DFT results

BCRu4Sc2Si2 (space group Amm2) (fixed Sc2Co4BCSi2 cell) was studied in AM05, where its electronic density of states near the Fermi level (within about 0.2 eV) equals 0.534 states/eV per atom.